We ran HSE on rhombohedral ZrWCSi in R3m and found that its calculated band gap is 0.00 eV.
Measurements on Ni3Fe (Cu3Au type, Pm-3m) find an ordered moment of 2.99 μB (for Fe, ordered state). We ran LDA on tetragonal Ni₃Fe in I4/mmm and found that its electronic density of states near the Fermi level (within about 0.2 eV) is 1.041 states/eV per atom, its average electron speed at the Fermi level is 2.315 10⁵ m/s, its degree of spin polarisation around EF is -63.13 % and its maximum atom-resolved spin moment is 2.650 Bohr magnetons.